DFT results

crystal & symmetry & system & method & remark & result \\
\hline
the gas-phase reaction NbH3Cp2 → NbHCp2 + H2 & - & - & a collision-limit estimate on r²SCAN-D4//PBE0-D3(BJ) with Lindemann falloff & not checked against measurements; the products need a change of spin & log10 of an upper bound on the rate constant in s⁻¹ (300 °C, in 100 Pa of N2) 6.5 \\
amorphous In-Ga-Zn oxide (In:Ga:Zn = 2:3:1) & - & In atom (bonded to 6 O; to 5 O without the defect; 3.58 Å from the defect) at an O vacancy holding two H (charge 0; as two H on metals; the missing O was bonded to 2 In, 1 Ga and 1 Zn; nearest metals In at 1.8 Å, Ga at 2.1 Å, Zn at 2.4 Å, In at 2.4 Å and In at 3.4 Å) & HSE06 on r²SCAN geometries & such values missed their lab check, which had only other elements; a learned potential made the glass & quadrupole coupling C_Q of ¹¹⁵In 315 MHz \\
zincblende BAs & - & iron on the boron site (FeB), in the q = +1 charge state & HSE06 (partly with r²SCAN force constants) + T-matrix & not checked against measurements; from a small supercell, whose images affect the defect strongly & resonant phonon-scattering frequency 3.5 THz \\
reaction Al(acac)(CH3)2* → Al(CH3)2* + acac* on Rh(211) & - & acac: acetylacetonate & harmonic transition-state theory on RPBE//rev-vdW-DF2 & only an estimate, as no saddle converged; the reactant is unbound in this method, so this means little & log10 of the forward rate constant in s⁻¹ (200 °C) 3.3; log10 of the forward rate constant in s⁻¹ (300 °C) 4.8; log10 of the forward rate constant in s⁻¹ (400 °C) 5.9 \\
reaction SiOCH3* → CH3O* + Si* on Si-terminated HfSi(210) (axes b < c < a) & - & - & harmonic transition-state theory on RPBE//rev-vdW-DF2 & - & log10 of the forward rate constant in s⁻¹ (200 °C) 10.0; log10 of the forward rate constant in s⁻¹ (300 °C) 10.6; log10 of the forward rate constant in s⁻¹ (400 °C) 11.0; log10 of the backward rate constant in s⁻¹ (300 °C, per site at unit coverages) 5.2 \\
amorphous In-Ga-Zn oxide (In:Ga:Zn = 5:1:6) & - & In atom (neighbours O at 2.10, 2.12, 2.13, 2.19 and 2.21 Å; nearest metal Zn at 2.97 Å; 4.06 Å from the defect) at an O vacancy (charge +1; the missing O was bonded to 1 In, 1 Ga and 2 Zn; nearest metals Ga at 1.9 Å, In at 2.0 Å, Zn at 2.0 Å, Zn at 2.8 Å and Zn at 2.9 Å) & HSE06 on r²SCAN geometries & not checked against measurements; a learned potential made the glass; it may ionize in a larger cell; this method's Ga and In couplings were 30 to 70% too small in two measured radicals; the isotropic part lacks core polarization; this form is never the stable one in HSE06 & isotropic ¹¹⁵In hyperfine coupling 90.0 MHz; principal ¹¹⁵In hyperfine value (smallest in size) 88.0 MHz; principal ¹¹⁵In hyperfine value (middle in size) 88.0 MHz; principal ¹¹⁵In hyperfine value (largest in size) 93.0 MHz \\
clean Ru(0001) surface & - & reaction RuO4 → RuO4* (between the inhibitors) at a full inhibitor layer of CF3COOH (bound by CF3COOH → C2O2F3* + ½ H2; 6.3 per nm²), less one molecule per cell,, 1.57 nm² periodic slab, gas held at 10 Pa & transition-state theory on optB88-vdW//r²SCAN+rVV10 & not checked against measurements; from a constrained structure, not a true saddle; the inhibitors move aside, over an unknown barrier; the top may be a constrained point on the way into the layer; with estimated vibrations & log10 of the net rate per site in s⁻¹, ignoring competing reactions (150 °C) -8.1; log10 of the net rate per site in s⁻¹, ignoring competing reactions (250 °C) -6.4; log10 of the net rate per site in s⁻¹, ignoring competing reactions (350 °C) -5.3 \\
amorphous ZrF4 & - & reaction Zr(CH3)* + F* + Al(CH3)3(g) → Zr(CH3)2* + AlF(CH3)2(g) at a top Zr atom (originally bonded to 6 F), 1.39 nm² cell & HSE06-D3(BJ)//r²SCAN+rVV10 & not checked against measurements; one site of one small amorphous model & reaction energy of the ligand's uptake 0.25 eV \\
AlN & #186 & Ge on N's site at the inversion domain boundary of the type IDB* on (10-10), in the q = -1 charge state & PBEsol on r²SCAN geometries & not checked against measurements & segregation energy (on the site nearest the fault plane, negative if bound) 0.012 eV; segregation energy (on the lowest site near the fault, negative if bound) -0.012 eV \\
clean α-Al2O3(0001) & - & C atom (in CF; bonded to F, and to O and Al of the surface) of reacted CF2 (split into CF (on Al and O) and F (on Al)), 0.73 nm⁻² coverage & HSE06 ΔSCF on r²SCAN+rVV10 geometries & its lab check passed, but had no case like this; other products may be lower; less sure, as electrons probably drifted into a level that the hole pulls down & core-level C 1s binding energy (from the vacuum level of the adsorbate-free surface, calibrated to one measured line) 294.31 eV \\
vapor-phase elimination of atomic I from InClI to give InCl & - & - & B2GP-PLYP-D3(BJ)//ωB97X-D3(BJ) & not checked against measurements & bond dissociation energy at 0 K 0.84 eV \\
amorphous InGaZnO_x (In/Ga/Zn molar ratio 3/1/2) & - & O atom (neighbours Zn at 1.90 Å (which has 4 O), In at 2.11 Å (4 O), In at 2.17 Å (6 O), In at 2.29 Å (5 O); 2.57 Å from the defect) at an O vacancy holding two H (charge 0; as two H on metals; the missing O was bonded to 2 In and 1 Ga; nearest metals Ga at 1.8 Å, In at 2.1 Å, In at 2.4 Å, Ga at 3.4 Å and Zn at 3.5 Å) & HSE06 on r²SCAN geometries & such values missed their lab check; a learned potential made the glass & quadrupole coupling C_Q of ¹⁷O 1.69 MHz; field-gradient asymmetry η 0.54 \\